First-principles data

1. TiSi₂(001) (Strukturbericht C54, clean surface), Xe atom (bonded to Ti of the surface) of reacted XeF2 (split into Xe (on Ti) and 2 × F (on Ti)), areal coverage of 0.64 per square nanometer: r²SCAN+rVV10 (remark: the thin slab distorts; the surface is metastable, as it has a lower form; other products may be lower) bond length Xe-Ti (to the surface) 3.09 Å, height above the adsorbate-free surface's top heavy atom 3.0 Å